DFT results

PBEsol on r2SCAN geometries predicts that a recoil event initiated on the nitrogen sublattice of Si3N4 (β-Si3N4 structure, single trajectory of a PKA given 17.2 eV, initially on a threefold axis and coordinated by 3 Si, 182-atom supercell, T = 0 K, recoil direction [0.03 -0.27 0.24 1], 41° from the direction to a bonded neighbor, impact parameter 0.9 Å with the N atom 2.7 Å ahead) (remark: not checked against measurements) has a trajectory's peak potential energy above that of the defect-free crystal of 13.14 eV.
optB88-vdW//rev-vdW-DF2 gives CO2* → CO* + O* on Ru(0001) precovered with 5.9 O/nm² (supercell area of 1.02 nm²) (remark: the same calculation in rev-vdW-DF2 missed its lab check on clean surfaces' barriers; the barrier may be too high, as the path starts above the reactants' lowest state) an activation energy (Ea) relative to the adsorbed reactant state of 0.87 eV, a reverse activation barrier from the separately adsorbed products of 1.56 eV and a transition-state energy relative to the gas-phase reactant of 0.48 eV.
r2SCAN on HSE06 geometries gives Ga-site Cr in monoclinic Ga2O3 (charge +2, spin 1/2, on the Ga site with 4 O at a mean 1.84 Å, about Cs symmetry, nucleus: O with 1 Cr at 1.71 Å and 2 Ga at 1.92 to 2.13 Å, 1.71 Å from the atom with the most spin, mean of 2 alike) a Voronoi spin population of the atom of 0.001 electrons.
ωB97M-V//ωB97X-D3(BJ) predicts that SbOBr⁺ formation from gas-phase SbO2Br (e⁻ + SbO2Br → SbOBr⁺ + O + 2e⁻) (remark: not checked against measurements; unsure, as CCSD(T) disagrees) has a thermochemical threshold at 0 K of 11.81 eV.
RPBE//rev-vdW-DF2 predicts that the elementary step AlH(CH3)2* → Al(CH3)2* + H* at the Al/Sc-terminated (111) surface of Al3Sc (remark: this method puts whole depositions too far uphill) has a ΔrE for separately adsorbed species of -0.32 eV.
r2SCAN meta-GGA gives the C_Si substitution at the CSL Σ5 (210)[001] symmetric tilt boundary in CaF2-structured NiSi2 (replacing the most tightly squeezed silicon atom, one solute atom for every 1.30 nm²) (remark: not checked against measurements) a bulk-to-segregation-site energy difference for the solute, substitutional in bulk NiSi2 as reference (negative = exothermic segregation) of 0.19 eV.
ωB97M-V//ωB97X-D3(BJ) gives gaseous CF3CN (name: trifluoroacetonitrile) a ΔE_relax (cation, neutral geometry → cation geometry) of -0.42 eV.
DFT (PBEsol) predicts that a 4-atom W cluster on bare α-Al2O3(0001) (unreacted with the surface) (remark: the same calculation in r2SCAN+rVV10 missed its lab check; the flat form isn't level) has an energy of the heaped or upright form less the flat-lying form of -0.55 eV.
optB88-vdW//r2SCAN+rVV10 gives the reaction [C4H10O3P]* + Mo(cht)(CO)3 → [C4H10O3P]Mo(cht)(CO)2* + CO (Mo(cht)(CO)3 = tricarbonyl(cycloheptatriene)molybdenum) at a full inhibitor layer of butylphosphonic acid (bound by BuPO3H2 + OH* → PC4H10O3* + H2O; 3.4 per nm²) on OH-terminated amorphous SiO2 (4.1 OH nm⁻²) (surface cell area 1.45 nm²) (remark: not checked against measurements; one patch of a glass that a learned potential made; the separated products may be too high; the slab has a lower form) an overall reaction energy, separated reactants to separated products of 1.05 eV.
r2SCAN+rVV10//rev-vdW-DF2 predicts that the reaction MoCl* → Mo* + Cl* on Mo(110) precovered with 23.2 B per nm² (1.12 nm² cell) (remark: the same calculation in rev-vdW-DF2 missed its lab check on clean surfaces' barriers) has an activation energy (Ea) relative to the adsorbed reactant state of 2.02 eV, a reverse activation barrier from the separately adsorbed products of 0.51 eV and a change in transition-state energy from the clean surface, with both energies relative to the gas of -0.48 eV.
r2SCAN+rVV10 predicts that TiI4 on Ir(111) bearing a (2×2) quarter layer of O at fcc sites (molecular adsorption, coverage 0.98 nm⁻²) (remark: at best metastable, as a reacted form is lower in r2SCAN+rVV10; a bond of the surface opens) has a d_min(I_ads-Ir_surf) of 2.65 Å, a d_min(Ti_ads-Ir_surf) of 2.83 Å, a d_min(Ti_ads-O_surf) of 1.73 Å and a maximum adsorption-induced I–Ti bond length change of 0.432 Å.
ωB97X-D3(BJ) predicts that gaseous CFBrI2⁻ (doublet, anion of: bromofluorodiiodomethane) has an energy of zero-point vibrations of 0.190 eV, a smallest harmonic wavenumber of 42 1/cm and a highest harmonic frequency ω_max of 1041 1/cm.
DFT-LDA predicts that cerium-doped ZrO2 in the polar Pca2_1 phase, Ce on 6.25% of cation sites ((001) film, -1% biaxial strain, Zr30Ce2O64 SQS cell, single domain, axis 1 = long axis, axis 3 ∥ P (fluorite reference)) (remark: not checked against measurements) has a piezoelectric modulus e33 of -1.61 C/m2, a piezoelectric modulus e31 of -0.77 C/m2, a piezoelectric modulus e32 of -1.76 C/m2, a piezoelectric modulus e15 of -0.03 C/m2 and a piezoelectric modulus e24 of 0.86 C/m2.
PBEsol + Boltzmann transport with a constant mean free path predicts that CrB-type ScSi (r2SCAN cell and atomic positions, with b > a > c) (remark: the same calculation in r2SCAN missed its lab check; so anisotropic that a polycrystal's value can lie far from the mean) has a Hall carrier concentration nH at 295 K (from the magnitude of the mean RH) of 4.99 ×10²² cm⁻³ and a 295 K Hall mobility per nm of MFP of 0.850 cm² V⁻¹ s⁻¹.
rev-vdW-DF2//r2SCAN+rVV10 gives CF2 adsorbed on Si(100)-(2×1), with one NH2 and one H on each dimer, and every NH2 on the same side of the row (coverage 0.85 per nm², intact) (remark: not checked against measurements; at best metastable, as a reacted form is lower in r2SCAN+rVV10) an adsorption energy, defined as E(adsorbate/surface) − E(surface) − E(free adsorbate) of -0.75 eV.
CCSD(T)//ωB97X-D3(BJ) gives the gas-phase dissociative ionization e⁻ + ZnMe(O2CH) → ZnMe + O2CH⁺ (rearranged) + 2 e⁻ (remark: not checked against measurements) a thermochemical threshold at 0 K of 12.35 eV.
ωB97M-V//r2SCAN+rVV10 predicts that BF3 adsorbed on hydroxylated monoclinic ZrO2(-111), with 4.5 bridging OH per nm² (coverage 0.75 per nm², intact) (remark: not checked against measurements; a bond of the surface opens) has an adsorption energy, defined as E(adsorbate/surface) − E(surface) − E(free adsorbate) of -2.32 eV.
transition-state theory on optB88-vdW//r2SCAN+rVV10 (no better than guessing on published processes) gives the initial uptake of tricarbonyl(1,3-cyclohexadiene)ruthenium after the inhibitor bis(dimethylamino)dimethylsilane (100 Pa; a full layer wherever it stays) on bare TiN(100) compared with a-Si3N4 terminated by 4.3 NH2 and 4.3 NH groups per nm² (under 10 Pa of precursor) (remark: r2SCAN+rVV10 missed its lab check on sticking probabilities; first steps on ideal surfaces, not a film's selectivity; one patch of a glass that a learned potential made; the slab has a lower form; this approach missed its lab check on selectivity; uptake on TiN(100) is rough) a log₁₀ of the uptake selectivity ratio, TiN(100) over Si3N4, at 150 °C of -9.8 and a log₁₀ of the uptake selectivity ratio, TiN(100) over Si3N4, at 250 °C of -8.4.
HSE06 on r2SCAN geometries predicts that an In atom (bonded to 6 O; 3.71 Å from the defect) at an O vacancy holding one H (charge +1; as H on metal; the missing O was bonded to 4 In; nearest metals In at 2.0 Å, In at 2.1 Å, In at 2.2 Å, In at 2.8 Å and In at 3.7 Å) in amorphous In-Ga-Zn oxide (In:Ga:Zn = 4:1:1) (remark: such values missed their lab check, which had only other elements; a learned potential made the glass) has a ¹¹⁵In quadrupole coupling C_Q (eQV_zz/h) of 270 MHz.
rev-vdW-DF2//r2SCAN+rVV10 predicts that the reaction SiH2* → Si* + H2(g) (elimination from an adsorbed fragment; the group's H leaves with one of its own H atoms) bridging neighbouring atoms of two dimers in one row (Ge and Ge) on otherwise H-covered Ge(001)-2×1 (2.56 nm² cell) (remark: not checked against measurements) has an E_act of 1.84 eV and an Ea,rev (from adsorbed products) of 0.82 eV.
DFT (PBEsol) predicts that Mo_6 on clean Ti-terminated TiN(111) (most stable horizontal arrangement) (remark: the slab's magnetism may be an artefact) has a d_min(Mo-Mo) in the cluster of 2.25 Å, a shortest bond length to surface Ti of 2.54 Å, a cluster net charge from Bader analysis of -2.89 e, a net Hirshfeld spin moment of the cluster of 0.0 Bohr magnetons and an adhesion energy of the cluster to the support, without cluster relaxation energy (positive = attractive) of 18.47 eV.
ωB97X-D3(BJ) predicts that the reactant complex of the gas-phase ligand exchange Ru(EtCp)(dmpd) + AlH3 → RuH(EtCp) + AlH2(dmpd) (singlet; dmpd: 2,4-dimethylpentadienyl) has a Ru–C distance (bond broken in the reaction) of 2.15 Å, a Mayer bond order of the Ru–C bond broken in the reaction of 2.88, an Al–H distance (bond broken in the reaction) of 1.61 Å, a Mayer bond order of the Al–H bond broken in the reaction of 0.92, a r(Ru–H) for the bond made in the reaction of 3.44 Å and a Mayer bond order of the Ru–H bond formed in the reaction of 0.04.
rev-vdW-DF2 predicts that splitting of chemisorbed CHOH into adsorbed COH and a hydrogen adatom on Al-terminated Al3Ti(110) (remark: not checked against measurements) has a ΔrE for separately adsorbed species of 0.14 eV.
r2SCAN+rVV10 gives an unsupported (011) thin film of polar orthorhombic HfO2 (space group Pmn21) with a thickness of 5 metal-atom layers (indexed on a 3.4 × 5.1 × 3.8 Å cell, with 2 H2O taken up on each face per 43 Å² cell, faces named by its polarization as cut) (remark: not checked against measurements; the film left that phase as it relaxed, and what it became depends on the search) a cation layer 1–2 spacing (numbering from the +P face) of 3.143 Å, a cation layer 2–3 spacing (numbering from the +P face) of 3.153 Å, a cation layer 3–4 spacing (numbering from the +P face) of 3.149 Å and a cation layer 4–5 spacing (numbering from the +P face) of 3.136 Å.
HSE06 hybrid DFT gives Hg on Al's site in wurtzite AlN in P63mc (in its lowest form at each charge) (remark: not checked against measurements) a hydrostatic strain-induced shift in formation energy for charge state q = 0 at ΔV/V = -1.5% of 221 meV, a hydrostatic strain-induced shift in formation energy for charge state q = 0 at ΔV/V = +1.5% of -216 meV, a formation energy at -2% (001) biaxial strain relative to the unstrained crystal, q = 0 of 509 meV, a formation energy at +2% (001) biaxial strain relative to the unstrained crystal, q = 0 of -499 meV, an E_form(ε = -1%) − E_form(ε = 0), uniaxial σ ∥ [100], q = 0, lowest-energy orientation of 88 meV and an E_form(ε = +1%) − E_form(ε = 0), uniaxial σ ∥ [100], q = 0, lowest-energy orientation of -92 meV.
B3LYP-D4/C-PCM gives the aqueous cleavage of the Si-N bond of Si(CH2SiH3)(OH)2-NHSiH3 (a cluster model of SiCN) by HF (3 further explicit waters, etchant at 1 mol/L, associative path) (remark: this method missed its lab check; ωB97M-V's Si-N barriers are far below those from measured etch rates) a G(top) − G(bottom) at 25 °C for the two points that set the ωB97M-V barrier of 52.4 kJ/mol.
HSE06 on r2SCAN geometries gives an In atom (bonded to 6 O at 2.05 to 2.44 Å) in amorphous In-Ga-Zn oxide (In:Ga:Zn = 3:2:1) (defect-free, quenched sample 2) (remark: such values missed their lab check, which had only other elements; a learned potential made the glass; the sign means little, as η is near 1) a ¹¹⁵In quadrupole coupling C_Q (eQV_zz/h) of 342 MHz.
r2SCAN ΔSCF predicts that N on O's site in HfZrO4 in Pc (polar orthorhombic phase, Hf and Zr in alternate (001) planes, charge -1, on the O site with 2 Hf at 2.12 to 2.24 Å and 2 Zr at 2.15 to 2.26 Å, atom: Zr with 6 O at 2.08 to 2.29 Å and 1 N at 2.10 Å, 2.1 Å from the defect) (remark: such values missed their lab check, which had only other elements) has a Zr 3d XPS chemical shift relative to the defect-free host of -0.71 eV, an initial-state term of ΔEB(Zr 3d) (defective minus perfect crystal) of -0.56 eV and a final-state term of the Zr 3d CLS (referenced to the defect-free bulk) of -0.15 eV.
DFT-LDA gives monoclinic (P21/c) Hf0.5Zr0.5O2 with Ge on 18.8% of the cation sites (stress-free, one quasi-random Hf13Zr13Ge6O64 cell) a mean static k value at fixed strain of 18.5, a smallest principal component of the clamped static dielectric tensor of 15.9, an intermediate principal clamped static permittivity ε^S of 18.9 and a largest principal static dielectric constant at fixed strain of 20.6.
HSE06 hybrid DFT predicts that oxygen vacancy in TaN(001)/a-SiO2/TaN(001) stack with 4.0 extra O atoms per nm² (in a-SiO2, 3.9 Å from the outermost atomic plane of the electrode at interface 2, coordinated by 2 Si, 8.0×10¹³ cm⁻²) (remark: one site in one model; in the electrode's N vacancy, the O ends in a void beside the site; not checked against measurements) has a scavenging energy for moving this site's O to an interstitial site inside the electrode (negative = favourable) of 3.67 eV and a ΔE_scav for O from this site into a N vacancy already present in the electrode (< 0 favourable) of 3.34 eV.
r2SCAN meta-GGA predicts that H interstitial in amorphous In-Ga-Zn-O (In:Ga:Zn = 1:1:4) (q = +1, O–H group with O–Zn = 1.97, 2.09 Å, O–In = 2.18 Å, H···O = 1.47 Å to the next O) (remark: a learned potential made the glass; this method's wavenumbers just missed their lab check) has a harmonic ν(O-H) of 2374 1/cm, an O–H bond distance of 1.035 Å and a QTAIM charge of H of 0.63 e.
HSE06 hybrid DFT gives hydrogen-occupied oxygen vacancy (one H) in a-In-Ga-Zn-O, metal atomic ratio In:Ga:Zn = 1:4:1 (remark: a learned potential made the glass; not checked against measurements; leaves out levels buried in the valence band; some of its traps are shallow in r2SCAN, and may ionise in a larger cell) a standard deviation over sites of the occupied Kohn-Sham defect level, charge -1 of 0.49 eV.